{"formula": "NaHf4Rh3Au2", "sg": "P4/mmm", "xc": "DFT (r2SCAN)", "volume per atom [Å^3/atom]": 19}